compound  system  functional  remark  core-level Hf 4f7/2 binding-energy shift (relative to Hf bonded to 4 N in gaseous Hf(NEt2)4) [eV]
hydroxylated monoclinic HfO2(-111), with 2.3 terminal OH and 2.3 bridging OH per nm²  Hf atom (in C8H20HfN2; bonded to 2 N, and to 4 O of the surface) of the adsorbed product of the step O-H* + O-Hf(NEt2)3* → (O)2Hf(NEt2)2* + HNEt2 (earlier: Hf(NEt2)4 binds at O-H and loses NEt2 as HNEt2), coverage 0.76 per nm²  HSE06 ΔSCF on r2SCAN+rVV10 geometries  not checked against measurements; the product may have lower forms; less sure for a transition metal in a compound  0.26